Within HSE06-D3(BJ) on r2SCAN+rVV10 geometries, a parallel bilayer of MoSi2N4 midway between AbBcBbA BcCaCcB and AbBcBbA CaAbAaC stacking (at +2% biaxial strain, sites lettered from the bottom, anions in capitals) (remark: not checked against measurements; sensitive to the layer spacing, which this method didn't relax) is found to have an energy relative to AbBcBbA BcCaCcB stacking of 19.88 meV per unit cell. a bilayer of MoSiGeN4 (N-Ge-N-Mo-N-Si-N from the bottom) on WSi2N4 in AbBcBbA CaAbAaC stacking (stacking listed bottom to top, anions in uppercase, layers strained to a common in-plane lattice constant) was studied in rev-vdW-DF2 (remark: not checked against measurements), where its energy relative to AbBcBbA BcCaCcB stacking equals 4.81 meV per unit cell, its interlayer spacing between the facing atomic planes equals 2.960 Å, its electrostatic potential step (vacuum above minus below) equals 477.2 mV, its interlayer shear mode of rigid layers equals 14.7 cm-1 and its interlayer breathing mode of rigid layers equals 28.1 cm-1.